{"compound": "NpYLa2O8", "space_group": "P2/m", "method": "r²SCAN", "DOS effective mass md* of the conduction band [mₑ]": 9.3, "effective density of states for electrons at room temperature [per cm³]": 7.1e+20, "gap to the next-higher conduction band [eV]": 0.53, "hole effective mass mp* [mₑ]": 1.7, "m*_DOS,h [mₑ]": 3.2, "300 K effective density of valence-band states NV [per cm³]": 1.5e+20}